Task: estimate the optB88-vdW result for InAsO<sub>4</sub> (Cmcm) (remark: doubtful: it includes the strain energy of another functional's geometry).
Answer: formation energy -1.33 eV per atom
In experiments on InAsO4 (phase not stated), the formation enthalpy is -1.69 eV/atom (298 K).

Q: What does MS2 give for Na<sub>2</sub>Zn<sub>2</sub>PAs (P-6m2)?
A: The formation energy is -0.38 eV per atom.

Q: What does BEEF-vdW give for Sb3Se2 (R-3m)?
A: The formation energy is -0.12 eV per atom.

Q: What does PBEsol give for the Sc-Ga-Al compound Sc<sub>2</sub>GaAl (Pmma)?
A: The formation energy is -0.55 eV per atom.

Q: What does PBEsol give for the Nb-Ir-Al compound Nb<sub>2</sub>IrAl<sub>3</sub> (P6<sub>3</sub>/mmc)?
A: The formation energy is -0.61 eV per atom.

Q: What does HSE06 give for Hf3TaC4 (Cmmm)?
A: The formation energy is -1.02 eV per atom.

Q: What does BLYP give for the Ba-Sr compound BaSr (P-6m2)?
A: The formation energy is 0.07 eV per atom.

Task: estimate the PET-OMat-S (machine-learned potential) result for Fe2Pd (Fd-3m).
Answer: formation energy 0.02 eV per atom